{"compound": "ZrTi3Si4", "space_group": "Pm", "system": "W on the Zr site, sublattice concentration 1/4", "method": "PET-OMAD-S (machine-learned potential)", "substitution energy E_sub [eV]": 1.74}
{"compound": "vacancy-ordered double perovskite Cs2SnBr6", "system": "(111) face, film thickness 12.5 Å", "method": "PET-OMat-S (machine-learned potential)", "γ_surf [J/m²]": 0.03}